Calculated properties

Hf2TiO6 (P-3m1), at 20 GPa by GGA-PBEsol -> volume 10 Å³ per atom
CoPt2Ni (P3m1) by GGA-PBEsol -> formation energy 0.0 eV per atom